First-principles data

r2SCAN+rVV10 gives FePt (100)/Sc2S3 (001) a shortest film–substrate distance of 2.44 Å and a dipole potential step across the interface of 0.687 eV. r2SCAN+rVV10 predicts that Re (10-10)/BP (110), coincidence cell 2 has a shortest film–substrate distance of 2.31 Å and a dipole potential step across the interface of -0.677 eV.